We ran r2SCAN+rVV10 on a neutral Ni-on-Cu antisite (site 1 of 2) in Ni3Cu4 in I4/mmm (35-atom cell) (remark: doubtful) and found that its net μ_spin per cell is 7.361 μ_B.
We ran HSE on an Al atom occupying an In lattice site (Al(In)) (site 4 of 4) in CdIn4P4S in R3m (site fraction 1/16) and found that its energy of substitution is -0.7 eV.
We ran HSE12s on KRhF6 in R-3 and found that its calculated band-gap energy is 2.5 eV.
We ran HSE on a neutral vacant Si site (Va(Si)) (site 6 of 7) in ordered Ge0.125Si0.875 in Pmn2_1 (in the silicon-rich limit, using a cell of 32 atoms) (remark: doubtful: it includes the strain energy of another functional's geometry) and found that its formation energy is 4.1 eV.
We ran GGA-PBEsol on the Y3Pt2AuZn3(10-10) surface in P-62m (d_slab = 18.9 Å) and found that its near-Fermi-level density of states (DOS, window half-width ≈ 0.2 eV) is 0.685 states/eV per atom.
When a Hf atom occupying a Ga lattice site (Hf(Ga)) in Ga2S2Te in I4_1md (site fraction 1/16) is calculated with r²SCAN, the net μ_spin per cell is 1 μ_B and the largest local spin magnetic moment μ_spin is 0.354 μ_B.
When Si6CSn5 in C2 is calculated with rSCAN (remark: doubtful: it includes the strain energy of another functional's geometry), the E_form is 0.3 eV atom⁻¹.
When a neutral vacant O site (Va(O)) (site 3 of 3) in gallium oxide (Ga2O3) in R3m (in the gallium-rich limit, using a cell of 35 atoms) is calculated with r²SCAN, the formation energy is 2.1 eV.